DFT results

Formula; Space group; Case; Functional; Remark; Result
(-111) facet of monoclinic HfO2 hydroxylated to 2.3 terminal and 2.3 bridging OH sites per nm²; -; band of the antisymmetric Si-Cl stretch of Cl bonded to Hf and Si (one mode per cell) at the reacting site after the step O-H* + Si(nPr)Cl3 → O-Si(nPr)Cl2* + HCl, 1.3 nm² per periodic cell; rev-vdW-DF2; "such values missed their lab check in r2SCAN+rVV10; the product may have lower forms"; harmonic wavenumber 293 cm-1
zirconium silicate (ZrSiO4); I41/amd; (V_Zr + P_Si) complex, lowest-energy structure taken separately for each charge; r2SCAN meta-GGA; not checked against measurements; "lowest principal value of the elastic dipole (positive if it expands the crystal) (charge -3, Fermi level at the valence band top) 8.7 eV; middle principal value of the elastic dipole (positive if it expands the crystal) (charge -3, Fermi level at the valence band top) 12.5 eV; highest principal value of the elastic dipole (positive if it expands the crystal) (charge -3, Fermi level at the valence band top) 13.5 eV"
silicon (Si); -; (S_Si + Pt_Si) complex, total magnetic moment 0 μB for q = +2 and 1 μB for q = +1; HISS; such values missed their lab check; "relaxation energy (charge +2, from the geometry of charge +1) 0.14 eV; Huang Rhys factor (charge +2, from the geometry of charge +1) 6.3; effective phonon energy (charge +2, along the +2/+1 configuration coordinate) 23 meV; relaxation energy (charge +1, from the geometry of charge +2) 0.14 eV; Huang Rhys factor (charge +1, from the geometry of charge +2) 6.1; effective phonon energy (charge +1, along the +2/+1 configuration coordinate) 22 meV"
reaction Ir(MeCp)(chd)* + O* → Ir(MeCp)* + cyclo[CH(O)CHCH2CH2CHCH]* on Ir(100); -; chd: 1,3-cyclohexadiene; rev-vdW-DF2; "this method missed its lab check; an adsorbate's ring lies on the surface, and has nearly left its metal; the path may rise further; the barrier may be far too high, as the path may not begin at the reactant's lowest pose; only an estimate, as no saddle converged"; activation barrier from the separately adsorbed reactants 1.43 eV
amorphous In-Ga-Zn oxide (In:Ga:Zn = 1:3:6); -; "Ga atom (bonded to 4 O; 3.57 Å from the defect) at interstitial H (charge -1; as H on metal; nearest metals In at 1.8 Å, Zn at 1.9 Å, Zn at 2.5 Å, Zn at 3.0 Å and Zn at 3.0 Å)"; LAK on r2SCAN geometries; "such values missed their lab check; a learned potential made the glass; usually not the lowest form at this charge"; quadrupole coupling C_Q of ⁷¹Ga -13.9 MHz
methylated silica glass (SiCOH) with three Si atoms per methyl group (simulation cell Si30C10O55H30); -; reaction Si-CH3 + CH3OH → Si-OCH3 + CH4 of one molecule with one Si-CH3 bond, lowest value found among bonds of this type; r2SCAN+rVV10; "this method missed its lab check on reaction energies; the glass is a bond-switching model"; reaction energy (from the free gas and the empty glass, with the by-product removed to the gas, negative if favourable) -1.41 eV
a regular Si-Si bond near the interface of SiO2 on Si(001) (model 3); -; 1.6 Å into the Si from interface 1, total charge 0, reaction: Si-Si + HCl → Si-Cl + H-Si; HISS + transition-state theory with a kT/h prefactor; "one path at one site in one model; more than one step, with one saddle converged; not checked against measurements"; "log10 of the zero-point-corrected forward rate per second (at 125 °C) -6.9; log10 of the zero-point-corrected forward rate per second (at 400 °C) 1.4; log10 of the zero-point-corrected reverse rate per second (at 125 °C) -0.6; log10 of the zero-point-corrected reverse rate per second (at 400 °C) 5.2"
amorphous In-Ga-Zn oxide (In:Ga:Zn = 2:3:1); -; Ga atom (bonded to 5 O at 1.86 to 2.03 Å), defect-free, quenched sample 3; r2SCAN meta-GGA; "such values missed their lab check; a learned potential made the glass"; "quadrupole coupling C_Q of ⁷¹Ga -11.5 MHz; field-gradient asymmetry η 0.85"
bare β-Ga2O3 (010) surface; -; "C atom (in CHO2; bonded to H and 2 O) of reacted HCOOH (split into CHO2 (on Ga) and H (on O)), at a coverage of 0.73/nm²"; HSE06 ΔSCF on r2SCAN+rVV10 geometries; "not checked against measurements; the surface is metastable, as it has a lower form; other products may be lower; less sure, as electrons probably drifted into a level that the hole pulls down"; core-level C 1s binding-energy shift (relative to C bonded to H and 2 O in gaseous HCOOH) -0.42 eV
a-Si3N4 (NH2 areal density = 4.3 nm⁻², NH areal density = 4.3 nm⁻²); -; "etch step (*N)2Si(OH)2 + H2O(g) → (*N)Si(OH)3 + *NH (H2O breaking the Si-N back bond, with a neighbouring group of the surface as the proton's relay; once the site has reacted with 1 H2O), at the Si atom initially bonded to two O (1.65, 1.66 Å) and two N (1.74, 1.74 Å), 1.74 Å bond cleaved, 1.16 nm² surface cell"; rev-vdW-DF2//r2SCAN+rVV10; "r2SCAN+rVV10 missed its lab check on barriers; its edge-sharing tetrahedra may be unusually reactive; one patch of a glass that a learned potential made; one site of one small amorphous model; the surface is metastable, as it has a lower form"; "activation barrier (from the adsorbed state) 1.40 eV; transition-state energy (relative to the separated reactants) 0.71 eV; reverse barrier 1.57 eV; overall barrier (largest rise from any state to a later one) 1.40 eV"
a single Fe adatom at a B step (with a triangular microfacet) of Rh(111); -; -; transition-state theory on PBEsol; the same calculation in r2SCAN+rVV10 missed its lab check on barriers; "rate per path of descending the step by a hop (25 °C) 4.5 s⁻¹; rate per path of descending the step by a hop (100 °C) 1000 s⁻¹; rate per path of descending the step by a hop (250 °C) 510000 s⁻¹; rate per path of descending the step by a hop (400 °C) 1.6e+07 s⁻¹"
gallium phosphide (GaP); -; (V_Ga + N_P) complex, charge -2, spin 1/2, about C1 symmetry, nucleus: P with 4 Ga at 2.36 to 2.38 Å, 3.94 Å from the atom with the most spin; HSE06 hybrid DFT; the isotropic part lacks core polarization; "principal ³¹P hyperfine value (smallest in size) 10.2 MHz; principal ³¹P hyperfine value (middle in size) 10.5 MHz; principal ³¹P hyperfine value (largest in size) 42.8 MHz"